We ran r2SCAN+U on LaMn2CmO6 in Pmc21 and found that its sizes of spin moments (with spin-orbit coupling, Mn) is 3.35 μB, its sizes of spin moments (with spin-orbit coupling, Cm) is 6.22 μB and its net spin moment (with spin-orbit coupling) is 1.16 μB per formula unit.

When Mg2 Np1 O6 Zn1 in R3 is calculated with r2SCAN+U, the sizes of spin moments (with spin-orbit coupling, Np) is 0.99 μB and the net spin moment (with spin-orbit coupling) is 0.95 μB per formula unit.